| Compound | Space group | Functional | ΔH_f [eV/atom] |
|---|---|---|---|
| SbAsTa2O8 | P1 | LDA | -2.48 |
| orthorhombic NbHf2MoC4 | Cmm2 | PBE | -0.13 |